Simulation summary

1. the reaction 3 Ir(acac)(CO)2(g) + 5/3 Si3H8(g) → Ir3Si5(s) + 3 CH3C(O)CHCCH2(g) + 3/2 CO2(g) + 9/2 CO(g) + 20/3 H2(g) + 3/2 H2O(g), acac: acetylacetonate: r2SCAN+rVV10//rev-vdW-DF2 (remark: this method missed its lab check, putting depositions too far uphill) electronic reaction energy 2.17 eV, reaction free energy with each gas at 1 bar (200 °C) -6.48 eV, reaction free energy with each gas at 1 bar (300 °C) -8.09 eV, reaction free energy with each gas at 1 bar (400 °C) -9.70 eV
2. a-In-Ga-O (cation ratio In:Ga = 1:1), O atom (bonded to 2 In and 2 Ga; 3.37 Å from the defect) at an O vacancy holding one H (charge +1; as H on metal; the missing O was bonded to 3 In and 1 Ga; nearest metals Ga at 1.9 Å, In at 2.2 Å, In at 2.5 Å, In at 2.8 Å and In at 3.2 Å): r2SCAN (remark: not checked against measurements; a learned potential made the glass; without the cell's charged background, about 0.2 eV higher per unit of positive charge; with the core hole its sign may differ) initial-state O 1s binding-energy shift (relative to its element's mean in the defect-free film) -0.09 eV, initial-state O 1s binding-energy shift (relative to the same atom without the defect) 0.09 eV
3. gaseous Ir(CO)3: ωB97M-V//ωB97X-D3(BJ) ground-state spin multiplicity 2
4. β-Si3N4(0001) with 6.0 NH2 and 6.0 NH per nm², reaction N-SiH(NMe2)2* + N2H4 → N-SiH(NMe2)(NHNH2)* + HNMe2 (co-reactant's ligand exchange; following N-H* + SiH(NMe2)3 → N-SiH(NMe2)2* + HNMe2; the grafted Si is bonded to one NH of the surface), 1.50 nm² cell: RPBE//r2SCAN+rVV10 (remark: not checked against measurements) adsorption energy before reaction (negative if bound) 0.05 eV, reaction energy (from the separated reactants to the separated products) -0.17 eV, reaction energy (from the separated reactants to the separated products, at the best site found) -0.13 eV, reaction energy (from the separated reactants to the adsorbed products, before desorption) 0.13 eV, desorption energy of the gaseous product -0.30 eV
5. [MoO2(C4H4O5)(H2O)2](aq), distorted octahedral, singlet, ligand bound by 1 alcohol O and 1 carboxyl O, protonated at carboxyl O; ligand, in any protonation state: L-malate: ωB97M-V/SMD//B3LYP-D4 with no outer waters Wiberg bond order from Mo to the ligand's alcohol O 0.82, Wiberg bond order from Mo to the ligand's carboxyl O 0.34, Wiberg bond order from Mo to oxo 1.75, lowest Wiberg bond order from Mo to water 0.19, highest Wiberg bond order from Mo to water 0.33
6. vacuum-separated HfO2 (011) slab containing 4 cation planes and constructed from the non-centrosymmetric orthorhombic structure (space group Pca2_1), polarization along c, per 37 Å² cell: 3 H2O on each side, 1 H⁺ removed from the positive side and added to the negative side: one-shot HSE06 on r2SCAN+rVV10 orbitals and geometries (remark: this method missed its lab check; some molecules are loosely bound and turn easily; sensitive to the arrangement of H; the k-mesh can miss a band edge) ionisation energy (from the bulk band edge, polarization's positive face) 7.37 eV, ionisation energy (from the bulk band edge, polarization's negative face) 7.51 eV
7. surface step CCHC(C)O* + O* → CCC(C)O* + OH* on the (321) face of molybdenum: harmonic transition-state theory on r2SCAN+rVV10//rev-vdW-DF2 (remark: the same calculation in rev-vdW-DF2 missed its lab check on barriers) log10 of the forward rate constant in s⁻¹ (200 °C, per site at unit coverages) -6.4, log10 of the forward rate constant in s⁻¹ (300 °C, per site at unit coverages) -2.9, log10 of the forward rate constant in s⁻¹ (400 °C, per site at unit coverages) -0.4, log10 of the backward rate constant in s⁻¹ (300 °C, per site at unit coverages) 3.3
8. scission of surface-bound CHOH into surface-bound CH and OH on the Al/Ni termination of NiAl(110): r2SCAN+rVV10//rev-vdW-DF2 (remark: the same calculation in rev-vdW-DF2 missed its lab check) activation barrier from the adsorbed reactant 0.22 eV
9. monoclinic ZrO2 (space group P21/c), interstitial H, charge +1, no free-carrier scattering, 1e20 defects/cm³: PBEsol (partly with r2SCAN force constants) + T-matrix and Boltzmann transport (remark: the same calculation in r2SCAN missed its lab check on dopants that give free carriers; the defect's scattering is probably a little low; the host's anharmonic force constants fit less well than usual) mean phonon-defect scattering rate (1.5 THz) 0.36 ns⁻¹, mean phonon-defect scattering rate (2 THz) 1.0 ns⁻¹, mean phonon-defect scattering rate (3 THz) 6.9 ns⁻¹, mean phonon-defect scattering rate (4 THz) 24 ns⁻¹, mean phonon-defect scattering rate (6 THz) 46 ns⁻¹, mean phonon-defect scattering rate (8 THz) 56 ns⁻¹
10. gaseous FeS2⁻, sextet, anion of: iron disulfide: r2SCAN-D4//ωB97X-D3(BJ) (remark: the quartet is spin-contaminated, so the true gap may differ much) electronic energy of the quartet relative to the sextet 0.42 eV
11. aqueous cleavage of the P-O bond of PO(OH)2-OSi(OH)3 (a cluster model of phosphosilicate glass) by water (helped by H3PO4), associative attack at 1 molar etchant, with 3 more water molecules included explicitly: r2SCAN-D4/SMD//B3LYP-D4 (remark: this method missed its lab check) Gibbs energy of the reactant complex relative to the separated reactants (25 °C) -20.2 kJ/mol, Gibbs energy of the first transition state relative to the separated reactants (P-O forms and 2 H transfers, 25 °C) 84.1 kJ/mol, Gibbs energy of the intermediate relative to the separated reactants (adduct, 25 °C) 73.1 kJ/mol, Gibbs energy of the second transition state relative to the separated reactants (P-O breaks and 2 H transfers, 25 °C) 83.2 kJ/mol, Gibbs energy of the product complex relative to the separated reactants (25 °C) -24.2 kJ/mol
12. rhombohedral GeTe, Be_Ge center: DD-RSH-CAM (remark: this method missed its lab check) only stable charge 0.00 e
13. acetylacetone (enol) adsorbed on Si0.5Ge0.5(100), with OH on each dimer's Si and H on its Ge, on alternate sides of the row, coverage 0.82 per nm², reacted: 1 of its O on 1 Si, 1 of its C on 1 Ge, inserted into a surface bond, and in the surface 1 Ge-Si bond opened: RPBE-D3//r2SCAN+rVV10 (remark: not checked against measurements; one random arrangement of the alloy; other products may be lower) reactive adsorption energy from the gas (negative if exothermic) -0.58 eV
14. adatom of S on free-standing monolayer MoS2 (2H) under 2% biaxial compression: HSE06 (remark: such sites, shapes and spins missed their lab check) net spin moment (charge 0) 0.0 μB, net spin moment (charge -1) 1 μB
15. a free-standing (011) film of 8 cation layers cut from polar orthorhombic (Pca21) Hf0.5Zr0.5O2, polar axis c, Hf and Zr in alternate planes, with 2 × (O replaced by 2 F) on each face per 37 Å² cell: one-shot HSE06 on r2SCAN+rVV10 orbitals and geometries (remark: not checked against measurements; the k-mesh can miss a band edge) electron affinity (from the bulk band edge, polarization's positive face) 3.77 eV, electron affinity (from the bulk band edge, polarization's negative face) 5.44 eV
16. CN adlayer on the Si-terminated Mo5Si3 (110) facet, surface cell area 1.01 nm²: RPBE//rev-vdW-DF2 (remark: not checked against measurements; the surface itself rearranges) mean formation energy per adsorbate (9.9 per nm², against CH4(g), NH3(g) and H2(g)) 3.31 eV, mean formation energy per adsorbate (10.9 per nm², against CH4(g), NH3(g) and H2(g)) 3.48 eV
17. Ru(0001) (clean surface), surface Ru atom (bonded to H and 9 Ru, and to Si of the adsorbate; 0.1 Å above the adsorbate-free surface's top heavy atom; one of 3 alike) beside the adsorbed product of the step SiH2* → SiH* + H* (earlier: SiH4 dissociates at its bond to H, then the fragment gives H to the face), adsorbed at a surface density of 0.99 × 10¹⁴ per cm²: r2SCAN ΔSCF on r2SCAN+rVV10 geometries (remark: its lab check passed, but had no case like this; one H had left the Si atom beforehand, which the equation doesn't show; the product may have lower forms) core-level Ru 3d5/2 binding energy (from the Fermi level, calibrated to one measured line) 279.68 eV, core-level Ru 3d5/2 binding-energy shift (relative to the substrate's own line) -0.32 eV, initial-state part of the Ru 3d5/2 shift (relative to the substrate's own line) -0.33 eV, final-state (screening) part of the Ru 3d5/2 shift (relative to the substrate's own line) 0.01 eV
18. Si(110), with one H on each top Si atom, reaction Si-H* + SiMe3(NMe2) → Si-SiMe3* + HNMe2 (ligand exchange on a hydrogen-ended surface), 1.25 nm² surface cell: ωB97M-V//r2SCAN+rVV10 with a CCSD(T) cluster correction (remark: not checked against measurements) activation barrier (from the adsorbed state) 1.70 eV, transition-state energy (relative to the separated reactants) 1.21 eV, reverse barrier (from the adsorbed products) 1.24 eV, overall barrier (largest rise from any state to a later one, desorption included) 1.70 eV
19. Pt3/Pt(111), most stable isomer lying flat on the surface: r2SCAN+rVV10 (remark: the program warned about an electronic state) shortest Pt-Pt distance within the cluster 2.55 Å, shortest distance to a surface Pt atom 2.55 Å, net Bader charge on the cluster -0.15 e, net Hirshfeld spin moment on the cluster 0.0 μB, adhesion energy against the free cluster frozen in this shape (positive if bound) 9.76 eV
20. vacancy-compensated Be-doped Pca2₁ HfO2, Be on 6.25% of cation sites and vacancies on 3.12% of O sites, fully relaxed, one Hf30Be2O62 special quasirandom structure (SQS), single-domain, x_1 along the long axis and x_3 along P, with P referenced to fluorite: LDA (remark: not checked against measurements) elastic constant C11 365 GPa, elastic constant C22 384 GPa, elastic constant C33 387 GPa, elastic constant C23 135 GPa, elastic constant C13 125 GPa, elastic constant C12 148 GPa
21. the gas-phase ion-pair formation e⁻ + Al(CF3)Cl → AlCl⁺ + CF3⁻ + e⁻: CCSD(T)//ωB97X-D3(BJ) (remark: not checked against measurements) thermochemical threshold energy at 0 K 8.74 eV
22. aqueous [AlF(OH)(H2O)4]⁺, octahedral, singlet: ωB97M-V/SMD//B3LYP-D4 with no outer waters intrinsic atomic orbital charge on Al 1.53 e, intrinsic atomic orbital charge on the F ligand -0.70 e, intrinsic atomic orbital charge on the hydroxide ligand -0.63 e, mean intrinsic atomic orbital charge per water ligand 0.20 e, intrinsic atomic orbital charge on the most positive H 0.446 e
23. gas-phase dissociative electron attachment e⁻ + TiCpBr → TiCp⁻ + Br: ωB97M-V//ωB97X-D3(BJ) (remark: not checked against measurements; a ground state's spin is unsure) thermochemical threshold energy at 0 K 4.31 eV
24. a-Ga-Zn-O (cation ratio Ga:Zn = 2:1), Zn atom (bonded to 5 O; to 4 O without the defect; 3.78 Å from the defect) at interstitial H (charge -1; as H on metal; nearest metals Ga at 1.7 Å, Ga at 1.8 Å, Ga at 3.2 Å, Ga at 3.3 Å and Ga at 3.6 Å): r2SCAN (remark: such values missed their lab check; a learned potential made the glass; usually not the lowest form at this charge; includes a lasting rearrangement of the glass; the sign means little, as η is near 1) quadrupole coupling C_Q of ⁶⁷Zn -23.7 MHz, field-gradient asymmetry η 0.95
25. organosilicate glass (SiCOH) with two methyl groups to three Si (modelled as Si27C18O45H54), reaction Si-O + NH3 → Si-NH2 + H-O of one molecule with one Si-O bond, at one 1.61 Å bond picked as typical, with the attacked Si bonded to 4 O, and the leaving O to 2 Si at an angle of 139° to the bond: PBE0-D3(BJ) on r2SCAN+rVV10 geometries (remark: not checked against measurements; the glass is a bond-switching model) energy of the molecule beside the bond before it reacts (relative to the free gas and the empty glass) -0.17 eV
26. gaseous RuCl(CO)3, name: tricarbonylchlororuthenium: ωB97M-V//ωB97X-D3(BJ) (remark: not checked against measurements; unsure, as CCSD(T) disagrees) adiabatic electron affinity 2.56 eV
27. Hf0.5Zr0.5O2/SiO2 on Si(001), O atom (bonded to 1 Si at 1.64 Å and 1 Hf at 1.96 Å with an angle of 127°; 2.0 Å into the amorphous SiO2 from the SiO2/Hf0.5Zr0.5O2 interface nearest the channel's upper face) in a stack: HSE06 ΔSCF (remark: atoms' shifts narrowly missed their lab check; one small model of the interface) core-level O 1s binding-energy shift (relative to the mean line inside the amorphous SiO2 on the channel's upper face) -0.72 eV
28. GaP, Zn_i center, 1E20 defects/cc, defect charge +2, free-carrier scattering off: r2SCAN + T-matrix and Boltzmann transport (remark: this method missed its lab check on dopants that give free carriers; the defect's scattering is probably a little low) lattice thermal conductivity at 300 K (with only the defect's force-constant change, as if it had no mass) 58.6 W/(m K)
29. indium phosphide (InP), Er-for-In substitution, neutral, 1e20 defects/cm³, 300 K, relaxation-time approximation: HSE06 (partly with r2SCAN force constants) + T-matrix and Boltzmann transport (remark: the same calculation in r2SCAN missed its lab check) phonon frequency (below which 50% of the heat is carried) 1.3 THz, phonon mean free path (below which 50% of the heat is carried) 250 nm
30. bare TiN(100) surface, ordered monolayer of the thiol C4H10S (R-SH → RS* + ½ H2, R = butyl), surface density 4.48 molecules per nm², 2 in each cell: r2SCAN+rVV10 on rev-vdW-DF2 geometries (remark: this kind of calculation missed its lab check; such changes were mostly too negative) change in work function on coating 1.07 eV
31. gas-phase dissociative ionization e⁻ + ZrMe2 → ZrMe + CH3⁺ + 2 e⁻: B2GP-PLYP-D3(BJ)//ωB97X-D3(BJ) (remark: not checked against measurements; a ground state's spin is unsure; spin-contaminated) thermochemical threshold energy at 0 K 12.75 eV
32. gaseous C2F5I, name: pentafluoroiodoethane: ωB97M-V//ωB97X-D3(BJ) vertical ionization energy 10.39 eV, adiabatic ionization energy 10.12 eV